Calculated properties

According to BEEF-vdW, ordered Cs0.5K0.25Rb0.25Mg0.5Cd0.5Sb in Fmm2 has a bulk modulus of 17 GPa.
At the r2SCAN level, Mg3TaTi2Os6 in Cmmm shows a bulk modulus of 196 GPa.
At the MACE-MPA-0+D3(BJ) (machine-learned potential) level, MgZnCdHgTe4 in I-4 shows a bulk modulus of 43 GPa.
According to PET-MAD-S 1.6 (machine-learned potential), Cs2WOBr2Cl3 in Fmm2 has a bulk modulus of 11 GPa.
According to PBEsol, V2Al3 in C2/m has a bulk modulus of 136 GPa.
At the PET-OMat-S (machine-learned potential) level, Zr2Ti2Fe2As3 in Amm2 (remark: doubtful: it relaxed to a cell whose proportions differ from the given one's by over 8%) shows a bulk modulus of 139 GPa.
At the SevenNet-0 (machine-learned potential) level, Ti3Mo3Al2 in R32 shows a bulk modulus of 173 GPa.
According to PBEsol, MnIrSi2 in C2/m has a bulk modulus of 262 GPa.